Formula  Space group  Functional  Remark  E_form [eV/atom]  experiment
La4SeS3F4  Fmm2  r2SCAN+D3(BJ)  doubtful: it includes the strain energy of another functional's geometry  -3.43  -
Ga2Ti6N  I4/mmm  BLYP  doubtful: it includes the strain energy of another functional's geometry  -0.62  -
Lu2SrS2H4  I4/mmm  SOGGA  -  -1.15  -
AgTaHf  P4/nmm  HSE06  -  -0.04  -
W4S7Se  Cm  LDA  doubtful: it includes the strain energy of another functional's geometry  -0.97  -
Ag2GaBSeS3  P1  r2SCAN+D3(BJ)  -  -0.49  -
VTi2C3  P-3m1  PBEsol  -  -0.81  -
YLaO3  P63/mmc  PBEsol  -  -3.53  -
Al2CuCo  P4/mmm  HSE06  doubtful: it includes the strain energy of another functional's geometry  -0.27  -
InSc2YN4  P4/mmm  PET-MAD-S 1.6 (machine-learned potential)  -  -1.53  -
In3NPSb  P3m1  HSE06  doubtful: it includes the strain energy of another functional's geometry  0.13  -
V2Mg2O7  C2/m  r2SCAN  -  -2.77  V2Mg2O7 (phase not stated): formation enthalpy -2836 kJ/mol (298 K)
InAgS2  P-4m2  r2SCAN+SOC  -  -0.58  -
NbTiO4  Cmmm  LDA  doubtful: it includes the strain energy of another functional's geometry  -3.17  -
VMn3In2C2  P3m1  PBEsol  -  -0.14  -
NbZrHf2N4  Pmmm  r2SCAN+D3(BJ)  -  -1.78  -
Zn2CdCs2O4  C2/m  LDA  doubtful: it includes the strain energy of another functional's geometry  -1.50  -
Au2K2SeS  Pmc21  r2SCAN  -  -0.86  -
Co2MoTa  Cmmm  LAK  -  0.26  -
GeSb2S4  R-3m  rVV10  -  -0.37  -
GaCuSTe  I212121  PET-OMAD-S (machine-learned potential)  -  -0.37  -
Nb2SrBa3O9  P-3m1  LDA  -  -3.47  -
HfV4W  F-43m  PET-OMat-S (machine-learned potential)  -  -0.04  -
WNbS3Te  P3m1  LDA  -  -0.88  -
HfSi2GeO8  Cmmm  PBEsol  -  -2.63  -
PbSnSi  Imm2  LDA  -  0.24  -
SnZn2Hf3  P4/mmm  PBEsol  -  -0.21  -
PtHf2Se4Te2  P3m1  HSE06  doubtful: it includes the strain energy of another functional's geometry  -1.06  -
SnCaO2S  P4mm  rMS-RPBEl  -  -1.75  -
MgNiS2  P-4m2  rVV10  -  -0.71  -
Ga2KF7  Cmmm  PET-MAD-S 1.6 (machine-learned potential)  -  -2.91  -
PdCoMn4  P4/mmm  PBEsol  doubtful  0.02  -